## gallium-doped ZrO$_{2}$, monoclinic P21/c polymorph, 12.5% cation-site substitution, 3.12% of O sites vacant as compensation, Zr$_{28}$Ga$_{4}$O$_{62}$ SQS supercell, one configuration, matched to the polar phase's (111) plane at +2% biaxial strain, own lowest-energy orientation
PBEsol results
remark: not checked against measurements
calculated bandgap (counting any defect levels): 3.68 eV

## Ga adatom on suspended single-layer 1H-MoS$_{2}$ with a single Nb_Mo substitution
HSE06+rVV10 on r2SCAN+rVV10 geometries results
remark: not checked against measurements
activation energy for penetration of the sheet from the site where it lands: 5.93 eV

## HfO$_{2}$ with the monoclinic P21/c crystal structure, ε$_{xx}$ = ε$_{yy}$ = -3% referred to the polar phase's (001) plane, this phase's own lowest-energy orientation
r2SCAN+rVV10 results
Q$_{Bader}$(Hf), mean: 2.71 e
Q$_{Bader}$(O), mean: -1.35 e

## dimerized Si(100) (2×1) with a monolayer of H, one on each dimer atom, O atom (in C2H4O2; bonded to C, and to Si of the surface) of reacted acetic acid (inserted into a surface Si-Si bond), areal coverage of 0.85 per square nanometer
PBEsol ΔSCF on r2SCAN+rVV10 geometries results
remark: not checked against measurements; other products may be lower
ΔBE(O 1s) vs. O bonded to C in AcOH(g): -1.78 eV

## SiMe3(OMe) adsorbed on TiN(111), with a full layer of O in the places of the next N, adsorbed without dissociation, 1.08/nm²
vdW-DF2 results
remark: an idealized termination; a bond of the surface opens
shortest interfacial O-Ti bond, adsorbate O to substrate Ti: 2.07 Å

## unsupported 4-cation-layer ZrO$_{2}$ (111) slab cleaved from the centrosymmetric orthorhombic Pbcn phase, indexed with a = 5.0 Å, b = 5.6 Å, c = 5.2 Å, no adsorbates
r2SCAN+rVV10 results
remark: the same calculation in HSE06 missed its lab check; the Pbcn crystal isn't quite a minimum; it may have no barrier to the lower form; only metastable; the k-mesh can miss a band edge
ionisation potential from the bulk valence band maximum averaged over the two faces: 7.53 eV

## gaseous nOctSH, name: 1-octanethiol
r2SCAN-D4//ωB97X-D3(BJ) results
remark: not checked against measurements; the ion is at best metastable
adiabatic electron affinity (anion is a weakly bound complex of fragments): -0.31 eV
VDE (fragmented anion, loosely held together): 2.58 eV

## B82-Zr$_{2}$Al, after r2SCAN structural relaxation
r2SCAN + Boltzmann transport with a constant relaxation time results
remark: this method missed its lab check on Hall coefficients for a constant mean free path; a component's sign depends on the scattering that is assumed
ordinary low-field Hall coefficient R$_{H}$ for B ∥ a at 295 K (negative for electrons): 0.087 ×10⁻¹⁰ m³/C
ordinary part of the weak-field Hall coefficient at 295 K for H//c (R$_{H}$ < 0 if electron-like): 4.16 ×10⁻¹⁰ m³/C
orientationally averaged weak-field ordinary Hall coefficient at 295 K: 1.45 ×10⁻¹⁰ m³/C

## a 2-atom Ir cluster on Mo(110), with half a layer of O in threefold hollows (2×1), lowest form found, including any reaction with the surface
r2SCAN+rVV10 results
remark: this method missed its lab check; it reacts with the surface, and a lower structure may well be missing
E$_{b}$ = [n E$_{adatom}$/slab − E$_{cluster}$/slab − (n − 1) E$_{slab}$]/n: 0.63 eV
formation energy per atom relative to the bulk metal: 1.14 eV
mean adsorption energy per atom relative to free atoms (positive = exothermic): 6.44 eV

## a Ge dangling bond (backed by three Ge) near the interface of GeO2 on Ge(001), 1.5 Å into the Ge from interface 2, total charge +1, reaction: Ge-H → bare Ge + H in a nearby bond
r2SCAN results
remark: one path at one site in one model; the products have a lower arrangement; a carrier stays in the bands, so the reacting atoms have another charge; not checked against measurements
reaction energy (negative = exothermic): 1.17 eV

## Hf$_{3}$Ni$_{7}$ (P-1), structure optimized with r2SCAN, axes chosen so that c > b > a
r2SCAN + Boltzmann transport with a constant mean free path results
remark: not checked against measurements
three-axis-averaged transverse orbital Δρ/ρ(0) at Bℓ = 100 T nm (ℓ the mean free path): 3.4 %
three-axis-averaged transverse orbital Δρ/ρ(0) at Bℓ = 1000 T nm (ℓ the mean free path): 77 %
relative resistivity change from orbital motion in a longitudinal magnetic field, averaged over three axes at Bℓ = 100 T nm: 2.0 %
relative resistivity change from orbital motion in a longitudinal magnetic field, averaged over three axes at Bℓ = 1000 T nm: 37 %

## InGaZnO$_{4}$ (P2/m), H–O complex (H$_{\mathrm{i}}$–O$_{\mathrm{i}}$), Ga and Zn ordered in rows, charge 0, spin 1/2, about C1 symmetry, nucleus: In with 6 O at 2.16 to 2.24 Å, 5.07 Å from the atom with the most spin
HSE06 results
remark: this charge is never the stable one; the isotropic part lacks core polarization
indium-115 isotropic HFC constant: -5.50 MHz
axial component of the ¹¹⁵In hyperfine tensor, (A∥ − a$_{iso}$)/2: -0.10 MHz